## Na3Rh2PuS6 (C2/m)
r²SCAN results
cell volume per atom: 19 Å³/atom

## orthorhombic Sc5MgRh6 (Immm, #71)
r²SCAN results
Fermi-level density of states: 0.26 per eV per atom

## orthorhombic Pd3GaBi2 (Cmc2_1, #36)
r²SCAN results
cell volume per atom: 20 Å³/atom

## triclinic C18H14N4O2 (P-1, #2)
r²SCAN+rVV10 results
average QTAIM atomic volume of C: 9.4 Å3
average QTAIM atomic volume of H: 5.3 Å3
average QTAIM atomic volume of O: 17.2 Å3
average QTAIM atomic volume of N: 15.5 Å3

## tetragonal BaPd2In2Ga (P4/mmm, #123)
r²SCAN results
volume-normalised absorption cross-section of a small spherical particle in water over 400–700 nm: 25 μm²/μm³
volume-normalised absorption cross-section of a small spherical particle in water over 700–1350 nm: 6.1 μm²/μm³

## monoclinic MgAu2F12 (C2/c, #15)
r²SCAN results
computed band gap: 2.5 eV

## monoclinic Fe2InBr8 (Cm, #8)
r²SCAN+U+rVV10 results
cell volume per atom: 31 Å³/atom

## monoclinic K2ScPuO4 (P2/m, #10)
r²SCAN results
electron density-of-states effective mass: 2.9 m0
effective density of states for electrons at T = 300 K: 1.2e+20 per cm³
energy offset of the next same-spin conduction band: 0.06 eV
m_h*: 19 m0
hole density-of-states effective mass: 12 m0
N_v at 300 K: 1e+21 per cm³

## trigonal La3MgAl2 (P-3m1, #164)
r²SCAN results
Re(ε) at 633 nm: -0.68
imaginary part of the dielectric constant at a wavelength of 633 nm: 25

## orthorhombic La3Pd2Ga9 (Immm, #71)
r²SCAN results
imaginary part of the interband dielectric function at 3 eV: 15
imaginary part of the interband dielectric function at 5 eV: 9.0

## triclinic Ca8Fe5Al3O20 (P1, #1)
r²SCAN+U results
electron m* at 15° relative to the a–b plane normal: 47 m0

## pseudobrookite-type FeTi2O5
r²SCAN+U results
computed direct band gap: 1.50 eV

## Hf4C2TeS (P-6m2)
r²SCAN results
modulus of rigidity: 116 GPa
E: 281 GPa
ν: 0.21
volumetric mass density: 11.5 g/cm^3
modulus of hydrostatic compression: 164 GPa
A^U: 0.04

## tetragonal Ta3Te2 (I4/mmm, #139)
r²SCAN+rVV10 results
average interband ε₂ between 800 and 2500 nm: 19

## monoclinic Cu(C4H4N2)(SCN) (P2_1, #4)
r²SCAN+rVV10 results
electron occupation of the 1s subshell per hydrogen atom: 0.6
VBM-referenced center of mass of the occupied H 1s partial DOS: -7.36 eV
electron occupation of the 3p subshell per sulfur atom: 4.4
VBM-referenced center of mass of the occupied S 3p partial DOS: -4.23 eV

## triclinic Pb2VO2F5 (P-1, #2)
r²SCAN results
average QTAIM atomic volume of Pb: 20.5 Å3
average QTAIM atomic volume of V: 6.5 Å3
average QTAIM atomic volume of O: 15.2 Å3
average QTAIM atomic volume of F: 13.3 Å3